Simulation summary

According to DFT (r2SCAN), Gd2Au3In5 in Cmc2_1 has a density ρ of 10.75 g/cm3, an energy relative to competing phases of 1 meV atom⁻¹, a cohesive energy of 3.63 eV per atom and a DOS at EF of 0.33 per eV per atom. At the DFT (r2SCAN) level, As4Se5 in P2_1 shows a density ρ of 4.10 g/cm3, an energy relative to competing phases of 34 meV atom⁻¹ and a cohesive energy of 2.78 eV per atom.